[r²SCAN] LaScGa2 (P4/mmm), Li substituting for Ga, 25% Li: unit-cell edge length a = 3.516 Å, lattice constant c = 7.338 Å, mean distance between the dopant and its 13 nearest neighbours = 3.243 Å, volumetric strain based on volume per atom = 1.021 %
[r²SCAN] In₂Ga₂AlAs₅ (I4̄m2, no. 119): computed band gap = 0.8 eV
[r²SCAN] YScO3 (Pnma), Ti substituting for Sc, 1 in 8: unit-cell edge length a = 5.711 Å, lattice parameter b = 7.868 Å, lattice constant c = 5.411 Å, mean distance between the dopant and its 6 nearest neighbours = 2.060 Å, volumetric strain based on volume per atom = -0.752 %
[HSE06] NbRu₂Al (Fm3̄m, no. 225), Cu on the Al site, site fraction 1/8: density of states within about 0.4 eV of the Fermi energy = 0.281 states/eV per atom
[HSEsol] (100) RhAl₈ surface (I4/mmm, no. 139), 8.4 Å thick film: WF = 4.0 eV
[BEEF-vdW] (001) RhCo₄ surface (I4/mmm, no. 139), 8.7 Å thick film: density of states within about 0.2 eV of the Fermi energy = 1.133 states/eV per atom, spin polarisation of the electronic states near the Fermi level = -53.83 %, largest local magnetic moment (spin contribution) = 1.859 μ_B
[r2SCAN+rVV10] Ru₂IrCuAl₄ (P4/mmm, no. 123): density of states within about 0.4 eV of the Fermi energy = 0.298 states/eV per atom
[OFR2] ScTaRuFe (F4̄3m, no. 216), Nb on the Ta site, site fraction 1/8 (remark: doubtful): density of states within about 0.4 eV of the Fermi energy = 0.380 states/eV per atom
[HISS] Rb₂AuCuTe₂, (100) slab, with a thickness of about 8 Å, orientation given in the ordered crystal's own axes: ionisation energy = 4.4 eV
[PBEsol+DMFT] TaCo₆Ga (P4/mmm, no. 123): computed band gap = 0.0 eV
[r²SCAN] MgY2Zn3 (P-3m1), Ti substituting for Y (site 3 of 3), 1 in 12: substitution energy = 0.9 eV
[HSE06] (101̄0) NaTl₂CrCl₆ surface (P3̄m1, no. 164), 11.9 Å thick film: computed band gap = 3.9 eV
[r²SCAN] Zn₂SSe (P1, no. 1), neutral antisite Zn on the Se sublattice (site 2 of 3), 36 atoms/cell (remark: doubtful): cell spin magnetic moment = 2 μ_B
[PBEsol] CsHg₂GaSe₄, (001) slab, slab thickness of about 9 Å, indexed in the ordered cell, Hg atoms nearest the surface replaced with Cu: electron affinity χ = 5.4 eV
[LDA] Mo₆SnSe₈ Chevrel phase, Ga on the Sn site, site fraction 1/4: density of states within about 0.4 eV of the Fermi energy = 0.482 states/eV per atom
[HSE06] Bi2SSe2 (Pnma), (001) surface, 17.3 Å film: ionisation energy = 5.7 eV
[MACE-MPA-0 (machine-learned potential)] BaScSn (P4/nmm): V/N = 35 Å³ per atom
[PET-OMat-S (machine-learned potential)] MgLa₂Zn₃ (P4/mmm, no. 123) (remark: doubtful: it relaxed to a cell whose proportions differ from the given one's by over 8%): B0 = 41 GPa
[r²SCAN] Hf₂Co₄Ga₃ (C2/m, no. 12): E_f = -0.4 eV/atom
[r2SCAN+SOC] ZrTi₃V₈ (P3m1, no. 156), Ta on the Ti site (next to 1 Ti, 12 V and 3 Zr), site fraction 1/9 (remark: doubtful: it includes the strain energy of another functional's geometry): substitution energy = -0.7 eV
[GW (G0W0 from r2SCAN)] Hf₃N₂O₃ (Cm, no. 8), Se on the N site (site 1 of 4), site fraction 1/8 (remark: doubtful): computed maximum gap around the Fermi energy = 1.388 eV
[PET-OMat-S (machine-learned potential)] (101) WMoPd₄ surface (P4/mmm, no. 123), 10.6 Å thick film: surface energy = 2.0 J/m2
[r²SCAN] TiVC (I4₁md, no. 109): unit-cell edge length a = 6.116 Å, lattice constant c = 7.673 Å, volumetric mass density = 5.130 g/cc, mean nearest-neighbor separation = 2.015 Å, shortest nearest-neighbor distance = 1.979 Å
[HSE06+D3(BJ)] HfTiVSe₆ (Cm, no. 8), 2D form, 2-layer-thick film: WF = 6.2 eV
[optPBE-vdW] SrGa5 (P6/mmm), (11-20) surface, 11.4 Å film (remark: doubtful): density of states within about 0.2 eV of the Fermi energy = 0.518 states/eV per atom
[HSE06] (110) Nb₅Mo₄Cu surface (P4/mmm, no. 123), 9.1 Å thick film: density of states within about 0.2 eV of the Fermi energy = 0.675 states/eV per atom
[PBEsol] AlGeO₃ (P3̄1m, no. 162): V/N = 12 Å³ per atom
[LDA] Ag₃Bi₃ZrS₈ (R3̄m, no. 166), neutral antisite Ag on the S sublattice (5-fold site), 30 atoms/cell: computed maximum gap around the Fermi energy = 0.540 eV, computed energy of the lowest unoccupied state relative to the highest occupied state = 0.000 eV
[r²SCAN] Mg₃Y₃RhAgCu (P3, no. 143), neutral N interstitial defect, 27 atoms/cell: density of states within about 0.4 eV of the Fermi energy = 0.647 states/eV per atom
[PBEsol] In₆GaSb₇ (P1, no. 1), neutral interstitial Ga, 28-atom supercell, referenced to the pure elements (remark: doubtful): formation enthalpy = 1.0 eV
[r2SCAN+rVV10] (010) Ni₃CuSn₃ surface (Cm, no. 8), 8.1 Å thick film: density of states within about 0.2 eV of the Fermi energy = 0.602 states/eV per atom
[r²SCAN] RbBeF3 (P212121), neutral F vacancy (site 3 of 3), 40-atom cell, from the pure elements: formation enthalpy = 7.1 eV